Calculated properties

According to GGA-PBE, a (010)-oriented AgCuSnSe3 surface (Cm, #8) (t_film = 8.3 Å) (remark: doubtful: it includes the strain energy of another functional's geometry) has a surface energy of 0.2 J/m2.
At the GGA-PBE level, a (010)-oriented Ni2GeSi surface (P2_1/m, #11) (t_film = 5.1 Å) shows a surface energy of 1.5 J/m2.
At the PET-MAD-S 1.6 (machine-learned potential) level, a (11-20)-oriented β-Nb2N surface (P-31m, #162) (t_film = 5.2 Å) shows a surface energy of 2.9 J/m2.
At the MACE-MPA-0 (machine-learned potential) level, a (11-20)-oriented CdZnO2 surface (R3m, #160) (t_film = 3.4 Å) shows a surface energy of 0.6 J/m2.